DFT results

gas-phase reaction SiPh4 → SiPh3 + Ph / PBE0-D3(BJ) (remark: not checked against measurements) / enthalpy of bond dissociation at 298 K: 403.2 kJ mol⁻¹ / reaction entropy at 298 K and 1 bar: 204 J/(mol K)
amorphous In-Ga oxide (In:Ga = 1:1), O atom (bonded to 1 In and 2 Ga; 2.67 Å from the defect) at an O vacancy holding two H (charge +2; as one H on metal and a hydroxyl; the missing O was bonded to 1 In and 2 Ga; nearest metals Ga at 1.8 Å, Ga at 1.9 Å, In at 2.4 Å, Ga at 3.4 Å and In at 3.8 Å) / r²SCAN (remark: such values missed their lab check; a learned potential made the glass) / C_Q(¹⁷O): 5.96 MHz / asymmetry parameter η of the electric field gradient tensor: 0.28
clean (111) surface of copper, surface Cu atom (bonded to 9 Cu, and to Cl and Mo of the adsorbate; 0.1 Å above the adsorbate-free surface's top heavy atom; one of 2 alike) beside the adsorbed product of the step MoCl3* → MoCl2* + Cl* (earlier: MoCl5 dissociates at its bond to Cl, then the fragment gives Cl to the face), coverage 1.14 × 10¹⁴ cm⁻² / RPBE ΔSCF on r2SCAN+rVV10 geometries (remark: its lab check passed, but had no case like this; the product may have lower forms) / Fermi-referenced Cu 2p3/2 XPS binding energy calibrated to a single measured peak: 932.61 eV / XPS chemical shift of Cu 2p3/2 from the substrate component: -0.20 eV
Cl_i in a-In-Zn-O (In:Zn = 1:1), at a site where it relaxes in charge state -1 to a chloride ion with one Cl–Zn bond of 2.56 Å and two Cl–In bonds of 2.62 and 2.80 Å, Fermi level at the CBM, relative to ½Cl2 / DD-PBE0 (remark: a learned potential made the glass; not checked against measurements; one site in one model; includes a lasting rearrangement of the glass) / defect formation energy, q = -1: -0.50 eV
gas-phase reaction Mo(NtBu)2(NMe2)2 → Mo(NtBu)2(NMe2) + NMe2 / ωB97M(2)//PBE0-D3(BJ) (remark: not checked against measurements) / enthalpy of bond dissociation at 298 K: 318.1 kJ mol⁻¹
rutile TiO2 with 2 Al for Ti and 1 O vacancy in 24 formula units, lowest arrangement found, stress-free, space group Amm2, the ideal rutile cell's axes a ≤ b / r2SCAN+rVV10 (remark: not checked against measurements) / a-axis lattice constant: 4.572 Å / b lattice parameter: 4.572 Å / unit-cell dimension c: 2.949 Å / V/f.u.: 30.82 Å3 / maximum absolute deviation of the lattice angles α, β, γ from 90°: 0.7 deg
clean α-Al2O3(0001) surface, N atom (bonded to N and C) of intact adsorbed benzotriazole, coverage 0.73 × 10¹⁴ cm⁻² / r2SCAN+rVV10 / N-N bond distance: 1.30 Å / length of the N–C bond: 1.36 Å / height h above the top non-H atom of the adsorbate-free slab: 3.4 Å
hydrogenated amorphous Si network (H12Si108) in which 10% of the atoms are H, reaction Si-H + HF → Si-F + H2 of one molecule with one Si-H bond, at one 1.49 Å bond picked as typical, with the attacked Si bonded to 2 H and 2 Si, and the leaving H to 1 Si, with the molecule beside it, before it reacts / r2SCAN+rVV10 (remark: a learned potential made the glass) / internuclear distance r between the attacked silicon and the leaving hydrogen: 1.48 Å / d(Si–F) between the attacked atom and the F from the molecule: 2.85 Å / F–H distance (F from the molecule, H the transferred atom): 0.96 Å / interatomic distance from the departing H to the transferring H: 2.36 Å
free pair of neutral argon and silver atoms, state: lowest found, energy reference: free atoms / scalar-relativistic ωB97M-V (remark: not checked against measurements) / interaction energy at a separation of 0.25 Å: 8918.6 eV / interaction energy at a separation of 0.3 Å: 5952.1 eV / interaction energy at a separation of 0.35 Å: 4077.6 eV / interaction energy at a separation of 0.4 Å: 2846.2 eV / interaction energy at a separation of 0.45 Å: 2053.7 eV / interaction energy at a separation of 0.5 Å: 1521.1 eV
the gas-phase reaction ZnH → Zn + H / a collision-limit estimate on PBE0-D3(BJ) (remark: not checked against measurements) / upper-bound log10 k(p→∞) at 200 °C, with k in s⁻¹: 4.1 / upper-bound log10 k(p→∞) at 300 °C, with k in s⁻¹: 5.9 / upper-bound log10 k(p→∞) at 400 °C, with k in s⁻¹: 7.2
amorphous HfO2 with 6.7 OH per nm², reaction OH* + ethanedithiol → C2H5S2* + H2O (ethanedithiol = 1,2-ethanedithiol), 1.19 nm² cell / optB88-vdW//r2SCAN+rVV10 (remark: not checked against measurements; one patch of a glass that a learned potential made; the product isn't quite the equation's) / ΔEr for forming the adsorbed products from the non-interacting reactants: -0.68 eV / overall reaction energy, separated reactants to separated products: -0.25 eV
CdI2-type hafnium disulphide, substitutional Y impurity at the Hf site (YHf) / HSE06 + a hydrogenic model with r2SCAN's band mass (remark: not checked against measurements) / E(0/-1) - E_VBM: 0.03 eV / E_CBM - E(0/-1): 1.80 eV
the aqueous cleavage of the Si-Si bond of Si(SiH3)(CH3)(OH)-SiH3 (a cluster model of silicon with carbon) by OH⁻, 3 further explicit waters, etchant at 1 mol/L, associative path / ωB97M-V/SMD//B3LYP-D4 (remark: this method missed its lab check; B3LYP-D4 and ωB97M-V disagree, so the saddle may be misplaced) / Gibbs energy of activation at 25 °C taken as the largest increase from the reactants or any preceding minimum: 52.8 kJ mol⁻¹ / log10 of the per-bond transition state theory rate in s⁻¹ at 25 °C in 1 M etchant: 3.5 / log_10 of the per-bond second-order Eyring rate constant (M⁻¹ s⁻¹) at 25 °C in the dilute limit: 5.0
α-quartz SiO2 (P3221), interstitial Cr / HSE (remark: a lower state may be missing; this method missed its lab check on levels) / ZPL position for electron capture by a center of charge +2: 3.93 eV / Franck-Condon shift dFC for capture of an electron by a center of charge +2: 1.35 eV / average phonon energy ⟨ħω⟩ for electron trapping at a defect of charge +2: 76 meV / Huang–Rhys factor (lower bound) for electron capture in the +2 charge state: 17.8 / configuration-coordinate crossing-point barrier for electron capture by the +2 charge state: 1.23 eV / PL peak position for radiative electron capture by the +2 charge state: 2.58 eV
gas-phase dissociative ionization e⁻ + Zr(MeCp)2(OMe) → Zr(MeCp)2 + OCH3⁺ (rearranged) + 2 e⁻ / PBE0-D3(BJ)//ωB97X-D3(BJ) (remark: not checked against measurements) / thermochemical threshold Eth(0 K): 11.95 eV
ring opening of adsorbed cyclo[C(C)CCHCHCH] to CCHCHCHCC* on Rh(111) / optB88-vdW//rev-vdW-DF2 (remark: not checked against measurements) / reaction energy at infinite separation of the adsorbed species: -0.47 eV